First-principles data

According to RPBE on r2SCAN geometries, an extra Pt atom in amorphous W2C (relaxed from the largest voids, mean over sites) (remark: the same calculation in r2SCAN missed its lab check; a learned potential made the glass; an estimate, as the glass settled further at some sites; single hops understate the barrier to diffusion) has a saddle-point energy of the lowest-barrier hop relative to bulk Pt of 2.87 eV.
According to PBEsol on r2SCAN geometries, an added Mg atom in a-NbN (relaxed from the largest voids, site-averaged) (remark: the same calculation in r2SCAN missed its lab check; a learned potential made the glass; an estimate, as the glass settled further at some sites; the glass settled further at some sites; single hops understate the barrier to diffusion) has a saddle-point energy of the lowest-barrier hop relative to bulk Mg of 1.43 eV.
According to PBEsol on r2SCAN geometries, an added Bi atom in a-Ni55W45 (relaxed from the largest voids, site-averaged) (remark: not checked against measurements; a learned potential made the glass; other atoms move most in some hops) has a saddle-point energy of the lowest-barrier hop relative to bulk Bi of 3.97 eV.
At the RPBE on r2SCAN geometries level, an added Si atom in a-W2C (relaxed from the largest voids, site-averaged) (remark: the same calculation in r2SCAN missed its lab check; a learned potential made the glass; an estimate, as the glass settled further at some sites; the glass settled further at some sites; other atoms move most in some hops; single hops understate the barrier to diffusion) shows a saddle-point energy of the lowest-barrier hop relative to bulk Si of 2.15 eV.
At the RPBE on r2SCAN geometries level, an added Sb atom in a-Ru72B28 (relaxed from the largest voids, site-averaged) (remark: not checked against measurements; a learned potential made the glass; other atoms move most in some hops) shows a saddle-point energy of the lowest-barrier hop relative to bulk Sb of 2.99 eV.
According to r2SCAN meta-GGA, an added Ga atom in a-TaB2 (relaxed from the largest voids, site-averaged) (remark: this method missed its lab check; a learned potential made the glass; an estimate, as the glass settled further at some sites; other atoms move most in some hops; single hops understate the barrier to diffusion) has a saddle-point energy of the lowest-barrier hop relative to bulk Ga of 3.85 eV.
According to r2SCAN meta-GGA, an added Na atom in a-NbN (relaxed from the largest voids, site-averaged) (remark: this method missed its lab check; a learned potential made the glass; an estimate, as the glass settled further at some sites; the glass settled further at some sites; single hops understate the barrier to diffusion) has a saddle-point energy of the lowest-barrier hop relative to bulk Na of 2.75 eV.
According to RPBE on r2SCAN geometries, an added Pd atom in a-Pd80Si20 (relaxed from the largest voids, site-averaged) (remark: not checked against measurements; a learned potential made the glass; some hops end in hardly any well) has a saddle-point energy of the lowest-barrier hop relative to bulk Pd of 1.27 eV.
According to PBEsol on r2SCAN geometries, an extra La atom in amorphous Ta2N (relaxed from the largest voids, mean over sites) (remark: the same calculation in r2SCAN missed its lab check; a learned potential made the glass; other atoms move most in some hops; an estimate, as the glass settled further at some sites; single hops understate the barrier to diffusion) has a saddle-point energy of the lowest-barrier hop relative to bulk La of 3.04 eV.